DFT results

rev-vdW-DF2 run on solid C8H18S2Te (SMILES CC(C)(C)S[Te]SC(C)(C)C), molecular solid crystallizing in C2/c, primitive cell containing 2 formula units finished: density = 1.729 g/cm³, lattice constant along the unique axis = 10.093 Å, lowest optical phonon wavenumber at Γ = 37 cm-1
ωB97X-D3(BJ) run on the transition state of the gas-phase protolysis SiHCl3 + PH3 → PH2SiHCl2 + HCl, singlet path finished: magnitude of the imaginary frequency = 970 cm-1, Cl-P distance (additional bond between the two reactants) = 2.85 Å, Cl-P Mayer bond order (additional bond between the two reactants) = 0.21, total Hirshfeld charge on the first reactant's atoms = -0.32 e
DFT-HSE06 run on HZO in Pc, substitutional Ta on the Hf site next to substitutional C on the O site (Ta_{Hf}–C_{O}), polar orthorhombic phase, Hf and Zr in alternate (001) planes, charge 0, spin 1/2, on the O site with 2 Hf and 1 Zr at a mean 2.11 Å, about C1 symmetry, nucleus: O with 2 Hf at 2.05 to 2.15 Å and 1 Zr at 2.14 Å, 2.72 Å from the atom with the most spin (remark: this charge is never the stable one) finished: isotropic ¹⁷O hyperfine coupling a = -17.2 MHz, axial ¹⁷O hyperfine coupling b (A∥ = a + 2b) = -6.17 MHz, quadrupole coupling eQVzz/h of ¹⁷O = 1.69 MHz, field-gradient asymmetry η = 0.43, net spin on the atom (in its Voronoi cell) = 0.040 electrons, net s spin on the atom (in its PAW sphere) = 0.002 electrons
r²SCAN + transition-state theory with a kT/h prefactor run on oxygen vacancy near the SiO2/Si(001) interface, 5.9 Å into the amorphous SiO2 from interface 1, total charge 0, reaction: Si-Si + HCl → Si-Cl + H-Si (remark: one path at one site in one model; may include a change elsewhere in the stack; not checked against measurements) finished: log10 of the zero-point-corrected forward rate per second (at 125 °C) = -10.9, log10 of the zero-point-corrected forward rate per second (at 400 °C) = -1.0, log10 of the zero-point-corrected reverse rate per second (at 125 °C) = -4.9, log10 of the zero-point-corrected reverse rate per second (at 400 °C) = 2.6
DD-r²SCAN + one-dimensional multiphonon theory with HSE06 coupling run on diamond (carbon), Mg substitutional next to a Ge substitutional (Mg_{C}–Ge_{C}), μ_tot(q = -1) = 1 μB, μ_tot(q = -2) = 0 μB (remark: it has rearranged away from the named sites; the pair isn't bound at some charges; such values missed their lab check badly, and real capture can be far faster) finished: direct multiphonon capture cross-section at 300 K (electron capture at charge -1) = 9.5e-19 cm²
TASK on r²SCAN+rVV10 geometries run on a shorted capacitor of wurtzite Al0.67Sc0.33N (0001) between Ti-ended TiN(111) electrodes, 8 cation planes thick, ordered alloy with zigzag chains of the rarer cation, rock-salt TiN strained to fit the film, abrupt single-domain model, with Mo in place of the metal of the electrode's first plane at its top interface (remark: not checked against measurements; the electrode is strained by up to 5.6%; an electrode reconstructed) finished: difference between the polarities in the two interfaces' mean electron barrier (polarized up minus down) = -0.13 eV
RPBE ΔSCF on r²SCAN+rVV10 geometries run on pristine platinum (111) substrate, C atom (in C11H10Co2O5; bonded to O and Co; C-O 1.14 Å, C-Co 1.72 Å) of the adsorbed product of the step CCTBA → CO* + C11H10Co2O5* (CCTBA dissociates at its Co-C bond), at a coverage of 0.94/nm² (remark: not checked against measurements; the program warned about the relaxation's electronic state; the product may have lower forms) finished: core-level C 1s binding-energy shift (relative to C bonded to O and Co in gaseous CCTBA, a mean over 6 such atoms, after adding the adsorbate-free surface's work function) = -1.39 eV
r²SCAN ΔSCF on r²SCAN+rVV10 geometries run on clean (110) surface of NiAl, F atom (bonded to Al of the surface) of reacted SF4 (split into S (on Al and Ni), 2 × F (on Al and Ni) and 2 × F (on Al)), at a coverage of 1.08/nm² (remark: not checked against measurements; other products may be lower) finished: core-level F 1s binding-energy shift (relative to F bonded to S in gaseous SF4, a mean over 4 such atoms, after adding the adsorbate-free surface's work function) = -5.05 eV, initial-state part of the F 1s shift (relative to F bonded to S in gaseous SF4, a mean over 4 such atoms, after adding the adsorbate-free surface's work function) = -1.98 eV, final-state (screening) part of the F 1s shift (relative to F bonded to S in gaseous SF4, a mean over 4 such atoms, after adding the adsorbate-free surface's work function) = -3.07 eV
HSE06-D3(BJ)//r²SCAN+rVV10 run on H-terminated Si(111) (one H per surface Si atom), etch step (*Si)SiBr3 + HBr(g) → *SiH + SiBr4(g) (HBr breaking the last Si-Si back bond; once the site has reacted with 2 HBr), periodic slab with a lateral area of 1.15 nm² (remark: not checked against measurements; may include the relief of strain in an etched pit) finished: reaction energy (from the separated reactants to the separated products) = -0.96 eV, reaction energy (from the separated reactants to the adsorbed products, before desorption) = -1.56 eV, desorption energy of the gaseous product = 0.60 eV
DFT-r2SCAN run on extra O atom at an interstitial site near the amorphous Al2O3/amorphous InGaZn4O7 interface, 0.1 Å inside a-Al2O3 from interface 1, coordinated by 2 O (q = +2) or by 2 Al and 3 Zn (q = -2) (remark: one site in one model; one charge is only metastable; the glass itself may hold the carrier; not converged with the cell's size; its depth differs with its charge; the same calculation in HSE06 missed its lab check) finished: transition level above valence band of amorphous InGaZn4O7 (+1/0) = -0.09 eV
r²SCAN-D4//ωB97X-D3(BJ) run on gas-phase addition Mo((CH3)3CN)2(N(CH3)2)2 + BH3 → MoH(BH2NC(CH3)3)((CH3)3CN)(N(CH3)2)2 (remark: not checked against measurements) finished: transition-state enthalpy at 298 K (relative to the separated reactants, singlet path, step 2 of 2) = -88.1 kJ/mol
DFT-HSE06 run on gallium(III) nitride, missing N atom next to substitutional Cd on the Ga site (v_{N}–Cd_{Ga}), charge-state-specific ground-state geometry (remark: not checked against measurements) finished: relaxation volume (charge +2, Fermi level at the valence band top) = 15.3 Å³, relaxation volume (charge +2, Fermi level at the conduction band bottom) = 27.5 Å³, slope of the formation energy with tensile biaxial strain in the (001) plane (charge +2, Fermi level at the valence band top) = -330 meV/%, slope of the formation energy with tensile strain under uniaxial stress along [100] (charge +2, Fermi level at the valence band top, minimum over orientations) = -145 meV/%, slope of the formation energy with tensile strain under uniaxial stress along [100] (charge +2, Fermi level at the valence band top, maximum over orientations) = -96 meV/%